Computed values

## amorphous mixed oxide of indium, gallium and zinc in the atomic proportions 1:4:1, O atom (bonded to 1 In and 2 Ga; 3.11 Å from the defect) at an O vacancy (charge 0; the missing O was bonded to 1 In and 2 Ga; nearest metals Ga at 1.3 Å, Ga at 1.7 Å, In at 2.5 Å, Ga at 3.1 Å and Ga at 3.4 Å)
HSE06 on r2SCAN geometries results
remark: such values missed their lab check; a learned potential made the glass
¹⁷O quadrupole coupling constant (C_Q): 6.26 MHz

## amorphous indium zinc oxide with an atomic In:Zn ratio of 1:1, O atom (of a hydroxyl; neighbours In at 2.12 Å (which has 5 O), In at 2.16 Å (5 O), Zn at 2.46 Å (5 O); H at 1.040 Å; 1.04 Å from the defect) at interstitial H (charge +1; as a hydroxyl; nearest metals Zn at 2.4 Å, In at 2.5 Å, Zn at 2.6 Å, In at 2.7 Å and Zn at 2.7 Å)
DFT (r2SCAN) results
remark: such values missed their lab check; a learned potential made the glass; includes a lasting rearrangement of the glass
¹⁷O quadrupole coupling constant (C_Q): 3.50 MHz
EFG asymmetry parameter η: 0.41